Simulation summary

formula; symmetry; method; result
tetragonal La2Ir3ZnP4; P-4m2; r²SCAN; "intraband plasma frequency 4.13 eV; rms electron group velocity at EF 5.88 ×10⁵ m/s; ρλ 17.5 ×10⁻¹⁶ Ω m²; lowest plasma frequency ωp 2.80 eV; ħω_p (max) 4.65 eV; product of resistivity and electron mean free path along the most favourable axis 14.0 ×10⁻¹⁶ Ω m²"
Y2RuRhGa; Imm2; r²SCAN; "L* 74; a* coordinate in CIELAB color space 4; b* value -4; colour coordinate C* (CIELAB) 6"
tetragonal SrY2Zn3; P4/mmm; r²SCAN; "elastic constant C11 78.7 GPa; elastic constant C12 33.5 GPa; elastic constant C13 35.0 GPa; elastic constant C33 82.3 GPa; elastic constant C44 34.8 GPa; elastic constant C66 41.2 GPa"
Gd3Al5O12; Ia-3d; r²SCAN; bulk modulus K 185 GPa
monoclinic SrPd3Ag9; C2/m; r²SCAN; "imaginary part of the dielectric constant due to interband transitions at 0.5 eV 61; imaginary part of the dielectric constant due to interband transitions at 0.75 eV 48; imaginary part of the dielectric constant due to interband transitions at 1 eV 31; imaginary part of the dielectric constant due to interband transitions at 1.25 eV 17; imaginary part of the dielectric constant due to interband transitions at 1.5 eV 12; imaginary part of the dielectric constant due to interband transitions at 2 eV 8.7"
tetragonal AgScTe2; P-4m2; r2SCAN+rVV10; "per-atom electron population of the occupied Ag(4d) states 9.8; normalized first moment of the occupied Ag 4d projected density of states about the VBM -3.95 eV; per-atom electron population of the occupied Sc(3d) states 1.7; normalized first moment of the occupied Sc 3d projected density of states about the VBM -1.51 eV; per-atom electron population of the occupied Te(5s) states 1.8; normalized first moment of the occupied Te 5s projected density of states about the VBM -10.43 eV"
orthorhombic BaCa2Cu; Cmcm; r²SCAN; "average Bader volume of Ba 38.9 Å³; average Bader volume of Ca 29.3 Å³; average Bader volume of Cu 52.4 Å³"
triclinic Rb2PaNp3O12; P1; HSE; theoretical band gap 3.15 eV
monoclinic K2Ag2US4; C2/m; r²SCAN; cell volume per atom 24.2 A^3/atom
C12H17NO5S; P-1; r2SCAN+rVV10; "n-type DOS effective mass 5.9 m₀; effective density of states for electrons at T = 300 K 3.6e+20 per cm³; energy offset of the second conduction band from the first 0.09 eV; effective mass of holes 16 m₀; effective hole mass for density of states calculations 10 m₀; effective density of states in the valence band at 300 K 8.2e+20 per cm³"
rhombohedral Ta3Mo4; R-3m; r²SCAN; formation enthalpy -0.20 eV/atom
Sr2IrSi; Amm2; r²SCAN; "unscreened Drude plasma energy 3.57 eV; minimum unscreened plasma energy over polarizations 1.68 eV; lowest plasmon excitation energy 7.08 eV; plasmonic quality factor −ε1/ε2 at 633 nm 0.13; solar absorptance at zero transmittance 50 %; luminous transmittance of a 10 nm thick film 40 %"